Simulation summary

We ran DFT (PBEsol) on orthorhombic Cu2 Te3 Zr1 (Imm2, #44) and found that its calculated direct band gap is 0.445 eV.
We ran hybrid DFT (HSE06) on trigonal Al5 As3 In1 P3 (P3m1, #156) (-0.75% uniaxial strain parallel to [11$\bar{2}$0]) and found that its calculated direct band gap is 2.010 eV, its direction-averaged hole mass m$_{h}$ (harmonic mean) is 0.327 mₑ, its total energy per atom referenced to zero strain is 0.477 meV/atom and its uniaxial normal stress (compression negative) is -0.896 GPa.
We ran DFT (PBEsol) on tetragonal Ag3 F7 Zn2 (I4/mmm, #139) (under 8 GPa) and found that its calculated direct band gap is 1.279 eV.
When B6P5As (Cm) (+2.25% shear strain between [001] and [010]) is calculated with mBJ, the calculated direct band gap is 2.107 eV.